DFT results

crystal  space group  case  functional  result  measured
cubic In3O4  Fd-3m  -  isotropic Eliashberg theory in PBEsol  superconducting temperature by isotropic Eliashberg theory 22.6 K  -
tetragonal InCd  I41md  wavelength: 633, thickness: 10  PBEsol  yellowness b* 0.0; chroma C* 0.0; share of sunlight that a flat surface absorbs 13 %; transmittance of daylight through a film 10 nm thick 16 %; width of the hyperbolic range of photon energy 0.00 eV; contrast of the reflectance between polarisations at 633 nm 1 points  -
orthorhombic In3NaS5  Pbam  -  HSE06  calculated band gap 2.21 eV  -
rhombohedral Nd3O4F  R-3m  -  r2SCAN  shear modulus 52 GPa; Young's modulus 138 GPa  -
cubic Y2CaO4  Fd-3m  -  r2SCAN  bulk modulus 120 GPa  -
orthorhombic AlZn2AsSe2  Cmc21  -  r²SCAN+rVV10  net magnetic moment 0.00 μB per atom  -
NiHfGe2O7  P1  -  r2SCAN  bulk modulus 109 GPa  -
orthorhombic SnPtO4  Pmn21  -  r2SCAN  lattice thermal conductivity along a at 300 K by the Boltzmann equation in r2SCAN 51.68 W/(m K); lattice thermal conductivity along b at 300 K by the Boltzmann equation in r2SCAN 24.43 W/(m K); lattice thermal conductivity along c at 300 K by the Boltzmann equation in r2SCAN 27.11 W/(m K); free path beyond which half of the heat is carried at 300 K by the Boltzmann equation in r2SCAN 82.5 nm; mean lattice thermal conductivity with one isotope of each element at 300 K by the Boltzmann equation in r2SCAN 35.34 W/(m K); share of the heat-carrying phonons' scattering that is by four-phonon collisions at 300 K by the Boltzmann equation in r2SCAN 4.0 %  -
monoclinic BeNa2K2P2  C2/m  -  HSE06  calculated least direct gap 2.01 eV  -
Heusler Fe2TiSn  Fm-3m  -  r²SCAN+rVV10  net magnetic moment 0.00 μB per atom  -
triclinic Ni6O7  P-1  -  r²SCAN+U  volume 9.5 Å³ per atom  -
Ba3Ti3O6(BO3)2  P-62m  -  r²SCAN+rVV10  net magnetic moment 0.00 μB per atom  -
triclinic Ge2As2S7  P-1  -  HSE06  calculated band gap 2.97 eV  -
4H-zinc sulphide  P63mc  temperature: 300  r2SCAN  lattice thermal conductivity along c at 300 K by the Boltzmann equation in r2SCAN 30.05 W/(m K)  ZnS (phase not stated): thermal conductivity 0.27 W/(cm K) (300 K, pulse method)
hexagonal Sc3B4Se  P-6m2  -  PBEsol  net magnetic moment 0.00 μB per atom  -
cubic InRhVLi  F-43m  -  r2SCAN  bulk modulus 142 GPa  -